At the DFT (r2SCAN) level, Zr3C2O (C2/m) shows an rms Fermi velocity of 0.67 ×10⁶ m/s, a logarithmic moment ωln of the Eliashberg function of 36 meV, a ħω̄_2 of 45 meV, an electron-phonon coupling constant λ times mean square phonon energy of 850 meV², a phonon energy at which the cumulative electron-phonon coupling λ(ω) reaches half its total of 32 meV and an energy of the highest-frequency phonon mode of 77 meV.
According to DFT (r2SCAN), fluorite-type cobalt disilicide has an rms Fermi velocity of 0.80 ×10⁶ m/s, a logarithmic moment ωln of the Eliashberg function of 27 meV, a ħω̄_2 of 34 meV, an electron-phonon coupling constant λ times mean square phonon energy of 440 meV², a phonon energy at which the cumulative electron-phonon coupling λ(ω) reaches half its total of 33 meV and an energy of the highest-frequency phonon mode of 49 meV.
According to DFT (r2SCAN), AuY2 (Pnma) has an rms Fermi velocity of 0.26 ×10⁶ m/s, a logarithmic moment ωln of the Eliashberg function of 10 meV, a ħω̄_2 of 13 meV, an electron-phonon coupling constant λ times mean square phonon energy of 72 meV², a phonon energy at which the cumulative electron-phonon coupling λ(ω) reaches half its total of 11 meV and an energy of the highest-frequency phonon mode of 22 meV.
According to DFT (r2SCAN), Y2AlSi2 (Immm) has an rms Fermi velocity of 0.51 ×10⁶ m/s, a logarithmic moment ωln of the Eliashberg function of 24 meV, a ħω̄_2 of 28 meV, an electron-phonon coupling constant λ times mean square phonon energy of 300 meV², a phonon energy at which the cumulative electron-phonon coupling λ(ω) reaches half its total of 23 meV and an energy of the highest-frequency phonon mode of 48 meV.
According to DFT (r2SCAN), fluorite-type platinum dialuminide (Fm-3m) has an rms Fermi velocity of 1.08 ×10⁶ m/s, a logarithmic moment ωln of the Eliashberg function of 16 meV, a ħω̄_2 of 24 meV, an electron-phonon coupling constant λ times mean square phonon energy of 250 meV², a phonon energy at which the cumulative electron-phonon coupling λ(ω) reaches half its total of 14 meV and an energy of the highest-frequency phonon mode of 41 meV.
At the DFT (r2SCAN) level, LaNiSi2 (Cmcm) shows an rms Fermi velocity of 0.54 ×10⁶ m/s, a logarithmic moment ωln of the Eliashberg function of 22 meV, a ħω̄_2 of 26 meV, an electron-phonon coupling constant λ times mean square phonon energy of 270 meV², a phonon energy at which the cumulative electron-phonon coupling λ(ω) reaches half its total of 24 meV and an energy of the highest-frequency phonon mode of 45 meV.
At the DFT (r2SCAN) level, Ga3CuLa (I4mm) shows an rms Fermi velocity of 0.72 ×10⁶ m/s, a logarithmic moment ωln of the Eliashberg function of 13 meV, a ħω̄_2 of 15 meV, an electron-phonon coupling constant λ times mean square phonon energy of 95 meV², a phonon energy at which the cumulative electron-phonon coupling λ(ω) reaches half its total of 13 meV and an energy of the highest-frequency phonon mode of 29 meV.
At the DFT (r2SCAN) level, NiZr2P (P21/m) shows an rms Fermi velocity of 0.33 ×10⁶ m/s, a logarithmic moment ωln of the Eliashberg function of 20 meV, a ħω̄_2 of 22 meV, an electron-phonon coupling constant λ times mean square phonon energy of 170 meV², a phonon energy at which the cumulative electron-phonon coupling λ(ω) reaches half its total of 19 meV and an energy of the highest-frequency phonon mode of 45 meV.
At the DFT (r2SCAN) level, Mg2Y Laves phase shows an rms Fermi velocity of 0.35 ×10⁶ m/s, a logarithmic moment ωln of the Eliashberg function of 13 meV, a ħω̄_2 of 17 meV, an electron-phonon coupling constant λ times mean square phonon energy of 99 meV², a phonon energy at which the cumulative electron-phonon coupling λ(ω) reaches half its total of 12 meV and an energy of the highest-frequency phonon mode of 40 meV.
According to PBEsol + SOC, PtZr6Sb2 (P-62m) has an rms Fermi velocity of 0.34 ×10⁶ m/s, a logarithmic moment ωln of the Eliashberg function of 14 meV, a ħω̄_2 of 17 meV, an electron-phonon coupling constant λ times mean square phonon energy of 100 meV², a phonon energy at which the cumulative electron-phonon coupling λ(ω) reaches half its total of 16 meV and an energy of the highest-frequency phonon mode of 29 meV.
According to DFT (r2SCAN), Ga4RhSr (Pmma) has an rms Fermi velocity of 0.68 ×10⁶ m/s, a logarithmic moment ωln of the Eliashberg function of 11 meV, a ħω̄_2 of 14 meV, an electron-phonon coupling constant λ times mean square phonon energy of 88 meV², a phonon energy at which the cumulative electron-phonon coupling λ(ω) reaches half its total of 12 meV and an energy of the highest-frequency phonon mode of 41 meV.
At the DFT (r2SCAN) level, DyPtGa (Pnma) shows an rms Fermi velocity of 0.51 ×10⁶ m/s, a logarithmic moment ωln of the Eliashberg function of 9.4 meV, a ħω̄_2 of 12 meV, an electron-phonon coupling constant λ times mean square phonon energy of 76 meV², a phonon energy at which the cumulative electron-phonon coupling λ(ω) reaches half its total of 9.7 meV and an energy of the highest-frequency phonon mode of 25 meV.
According to DFT (r2SCAN), Rh7Tb4Sb6 (Im-3m) has an rms Fermi velocity of 0.33 ×10⁶ m/s, a logarithmic moment ωln of the Eliashberg function of 12 meV, a ħω̄_2 of 14 meV, an electron-phonon coupling constant λ times mean square phonon energy of 92 meV², a phonon energy at which the cumulative electron-phonon coupling λ(ω) reaches half its total of 12 meV and an energy of the highest-frequency phonon mode of 28 meV.
At the DFT (r2SCAN) level, Ga4NiY (Cmcm) shows an rms Fermi velocity of 0.69 ×10⁶ m/s, a logarithmic moment ωln of the Eliashberg function of 14 meV, a ħω̄_2 of 16 meV, an electron-phonon coupling constant λ times mean square phonon energy of 120 meV², a phonon energy at which the cumulative electron-phonon coupling λ(ω) reaches half its total of 13 meV and an energy of the highest-frequency phonon mode of 35 meV.
According to DFT (r2SCAN), BiAgPd2 (Fm-3m) has an rms Fermi velocity of 0.84 ×10⁶ m/s, a logarithmic moment ωln of the Eliashberg function of 5.2 meV, a ħω̄_2 of 7.6 meV, an electron-phonon coupling constant λ times mean square phonon energy of 35 meV², a phonon energy at which the cumulative electron-phonon coupling λ(ω) reaches half its total of 5.6 meV and an energy of the highest-frequency phonon mode of 18 meV.
According to PBEsol + SOC, Sn3Zr5B (P63/mcm) has an rms Fermi velocity of 0.29 ×10⁶ m/s, a logarithmic moment ωln of the Eliashberg function of 16 meV, a ħω̄_2 of 22 meV, an electron-phonon coupling constant λ times mean square phonon energy of 180 meV², a phonon energy at which the cumulative electron-phonon coupling λ(ω) reaches half its total of 15 meV and an energy of the highest-frequency phonon mode of 63 meV.
At the PBEsol + SOC level, ThCu2 (P6/mmm) shows an rms Fermi velocity of 0.44 ×10⁶ m/s, a logarithmic moment ωln of the Eliashberg function of 9.1 meV, a ħω̄_2 of 12 meV, an electron-phonon coupling constant λ times mean square phonon energy of 67 meV², a phonon energy at which the cumulative electron-phonon coupling λ(ω) reaches half its total of 10 meV and an energy of the highest-frequency phonon mode of 26 meV.
According to PBEsol + SOC, L12 HfAl3 (Pm-3m) has an rms Fermi velocity of 0.88 ×10⁶ m/s, a logarithmic moment ωln of the Eliashberg function of 21 meV, a ħω̄_2 of 26 meV, an electron-phonon coupling constant λ times mean square phonon energy of 240 meV², a phonon energy at which the cumulative electron-phonon coupling λ(ω) reaches half its total of 24 meV and an energy of the highest-frequency phonon mode of 42 meV.
At the DFT (r2SCAN) level, Zn3IrSc3Ge2 (P-62m) shows an rms Fermi velocity of 0.36 ×10⁶ m/s, a logarithmic moment ωln of the Eliashberg function of 14 meV, a ħω̄_2 of 18 meV, an electron-phonon coupling constant λ times mean square phonon energy of 150 meV², a phonon energy at which the cumulative electron-phonon coupling λ(ω) reaches half its total of 17 meV and an energy of the highest-frequency phonon mode of 32 meV.
According to DFT (r2SCAN), SnRhPt2 (P4/mmm) has an rms Fermi velocity of 0.32 ×10⁶ m/s, a logarithmic moment ωln of the Eliashberg function of 12 meV, a ħω̄_2 of 14 meV, an electron-phonon coupling constant λ times mean square phonon energy of 76 meV², a phonon energy at which the cumulative electron-phonon coupling λ(ω) reaches half its total of 12 meV and an energy of the highest-frequency phonon mode of 25 meV.
At the DFT (r2SCAN) level, Zr5C3N2 (R-3m) shows an rms Fermi velocity of 0.88 ×10⁶ m/s, a logarithmic moment ωln of the Eliashberg function of 39 meV, a ħω̄_2 of 48 meV, an electron-phonon coupling constant λ times mean square phonon energy of 920 meV², a phonon energy at which the cumulative electron-phonon coupling λ(ω) reaches half its total of 37 meV and an energy of the highest-frequency phonon mode of 82 meV.
According to DFT (r2SCAN), CaRu2SiP (I4mm) has an rms Fermi velocity of 0.42 ×10⁶ m/s, a logarithmic moment ωln of the Eliashberg function of 23 meV, a ħω̄_2 of 29 meV, an electron-phonon coupling constant λ times mean square phonon energy of 340 meV², a phonon energy at which the cumulative electron-phonon coupling λ(ω) reaches half its total of 23 meV and an energy of the highest-frequency phonon mode of 50 meV.
At the DFT (r2SCAN) level, InCu4Mg (F-43m) shows an rms Fermi velocity of 0.77 ×10⁶ m/s, a logarithmic moment ωln of the Eliashberg function of 14 meV, a ħω̄_2 of 17 meV, an electron-phonon coupling constant λ times mean square phonon energy of 110 meV², a phonon energy at which the cumulative electron-phonon coupling λ(ω) reaches half its total of 13 meV and an energy of the highest-frequency phonon mode of 38 meV.
According to DFT (r2SCAN), CuPt7 (Fm-3m) has an rms Fermi velocity of 0.50 ×10⁶ m/s, a logarithmic moment ωln of the Eliashberg function of 11 meV, a ħω̄_2 of 13 meV, an electron-phonon coupling constant λ times mean square phonon energy of 77 meV², a phonon energy at which the cumulative electron-phonon coupling λ(ω) reaches half its total of 12 meV and an energy of the highest-frequency phonon mode of 26 meV.
According to DFT (r2SCAN), Nb2B3 (Cmcm) has an rms Fermi velocity of 0.68 ×10⁶ m/s, a logarithmic moment ωln of the Eliashberg function of 36 meV, a ħω̄_2 of 46 meV, an electron-phonon coupling constant λ times mean square phonon energy of 880 meV², a phonon energy at which the cumulative electron-phonon coupling λ(ω) reaches half its total of 29 meV and an energy of the highest-frequency phonon mode of 98 meV.
According to DFT (r2SCAN), Ga3Pd2 (P-3m1) has an rms Fermi velocity of 0.81 ×10⁶ m/s, a logarithmic moment ωln of the Eliashberg function of 12 meV, a ħω̄_2 of 14 meV, an electron-phonon coupling constant λ times mean square phonon energy of 86 meV², a phonon energy at which the cumulative electron-phonon coupling λ(ω) reaches half its total of 12 meV and an energy of the highest-frequency phonon mode of 29 meV.
At the DFT (r2SCAN) level, GeSbTe3 (R3m) shows an rms Fermi velocity of 0.57 ×10⁶ m/s, a logarithmic moment ωln of the Eliashberg function of 6.9 meV, a ħω̄_2 of 9.4 meV, an electron-phonon coupling constant λ times mean square phonon energy of 48 meV², a phonon energy at which the cumulative electron-phonon coupling λ(ω) reaches half its total of 7.3 meV and an energy of the highest-frequency phonon mode of 24 meV.
According to DFT (r2SCAN), PrNi2B2C (I4/mmm) has an rms Fermi velocity of 0.52 ×10⁶ m/s, a logarithmic moment ωln of the Eliashberg function of 25 meV, a ħω̄_2 of 41 meV, an electron-phonon coupling constant λ times mean square phonon energy of 570 meV², a phonon energy at which the cumulative electron-phonon coupling λ(ω) reaches half its total of 22 meV and an energy of the highest-frequency phonon mode of 160 meV.
According to DFT (r2SCAN), AgPt5Si (P4/mmm) has an rms Fermi velocity of 0.56 ×10⁶ m/s, a logarithmic moment ωln of the Eliashberg function of 11 meV, a ħω̄_2 of 14 meV, an electron-phonon coupling constant λ times mean square phonon energy of 84 meV², a phonon energy at which the cumulative electron-phonon coupling λ(ω) reaches half its total of 10 meV and an energy of the highest-frequency phonon mode of 47 meV.
According to DFT (r2SCAN), LaZn3Ge (Cmcm) has an rms Fermi velocity of 0.73 ×10⁶ m/s, a logarithmic moment ωln of the Eliashberg function of 12 meV, a ħω̄_2 of 15 meV, an electron-phonon coupling constant λ times mean square phonon energy of 85 meV², a phonon energy at which the cumulative electron-phonon coupling λ(ω) reaches half its total of 13 meV and an energy of the highest-frequency phonon mode of 29 meV.
At the DFT (r2SCAN) level, Sc4S3 (Cmmm) shows an rms Fermi velocity of 0.35 ×10⁶ m/s, a logarithmic moment ωln of the Eliashberg function of 21 meV, a ħω̄_2 of 25 meV, an electron-phonon coupling constant λ times mean square phonon energy of 220 meV², a phonon energy at which the cumulative electron-phonon coupling λ(ω) reaches half its total of 21 meV and an energy of the highest-frequency phonon mode of 47 meV.
At the DFT (r2SCAN) level, Pt2Te (P63/mmc) shows an rms Fermi velocity of 0.77 ×10⁶ m/s, a logarithmic moment ωln of the Eliashberg function of 11 meV, a ħω̄_2 of 13 meV, an electron-phonon coupling constant λ times mean square phonon energy of 79 meV², a phonon energy at which the cumulative electron-phonon coupling λ(ω) reaches half its total of 11 meV and an energy of the highest-frequency phonon mode of 24 meV.